{"compound": "RhSi thermal ALD with sequential RhCp(CO)2 and SiH3N(CH3)2 pulses on Si-terminated RhSi(011) (MnP-type cell with b < a < c)", "system": "doses: 10 Pa for 2 s then 100 Pa for 10 s, with 5 s purges", "method": "a mean-field microkinetic model on RPBE//rev-vdW-DF2 (worse than guessing on published processes)", "remark": "this model missed its lab check; the model has no sink for the precursor's carbon, so any that stays limits growth; no growth of RhSi, with solid C favoured; that may be false, as this functional puts deposition too far uphill", "net growth per cycle of rhodium at a deposition temperature of 300 °C [atoms/nm²]": 0.00, "net growth per cycle of silicon at a deposition temperature of 300 °C [atoms/nm²]": 0.00}
{"compound": "RhF6/CH3OH thermal ALD process for Rh on Rh(111)", "system": "doses: 10 Pa for 2 s then 100 Pa for 10 s, with 5 s purges", "method": "a mean-field microkinetic model on RPBE//rev-vdW-DF2 (worse than guessing on published processes)", "remark": "this model missed its lab check; saturation is unsure, as dense layers rebuild the surface; self-limited growth", "net growth per cycle of rhodium at a deposition temperature of 300 °C [atoms/nm²]": 0.36}